DFT results

Task: estimate the PBEsol, quasi-harmonic to first order result for PaAs (space group Fm-3m).
Answer: average αL (PBEsol, 300–1000 K) 7.0 ×10⁻⁶ K⁻¹, αL (directional mean, 300 K, PBEsol) 6.2 ×10⁻⁶ K⁻¹, mode-averaged Grüneisen parameter at 300 K calculated with the PBEsol functional 1.32 and isochoric thermal pressure coefficient at 300 K calculated with the PBEsol functional 2.31 MPa/K